{"formula": "CF4 adsorbed on chlorinated monoclinic HfO2(-111), with 2.3 terminal Cl and 6.9 bridging Cl per nm²", "case": "coverage 0.76 per nm², intact", "xc": "r2SCAN+rVV10", "shortest nonbonded F···Cl distance between adsorbate F and surface Cl [Å]": 3.21, "largest change in C–F bond distance upon adsorption [Å]": 0.006}